We ran r²SCAN on BaSb (space group P-1) and found that its density of states within about 0.4 eV of the Fermi level is 0.231 states/eV per atom.

We ran TASK on Au_Mg⁰ in monoclinic Au3CuMg (space group C2/c, No. 15) (supercell of 30 atoms) and found that its density of states within about 0.4 eV of the Fermi level is 0.259 states/eV per atom.

We ran PBEsol on triclinic In2MoO8W (space group P-1, No. 2) and found that its density of states within about 0.4 eV of the Fermi level is 0.345 states/eV per atom and its spin polarisation near the Fermi level is 23.56 %.

We ran AM05 on Nb_Al in A15 AlMo3 (25% Nb-doped) (remark: doubtful: differences from other cells or methods may come from unequal k-meshes, smearings or other settings) and found that its density of states within about 0.4 eV of the Fermi level is 0.537 states/eV per atom.